DFT (PBEsol) predicts that BaSr2CaTe4 (P2/m) (+1% biaxial strain in the (100) plane) has a softest optical mode frequency at q = 0 (negative if unstable) of 44.93 1/cm, a mean high-frequency relative permittivity of 6.388 and a n∞ (orientational average) of 2.527. DFT (PBEsol) gives Hg2MgTe5Zn2 (Imm2) a softest optical mode frequency at q = 0 (negative if unstable) of 17.73 1/cm.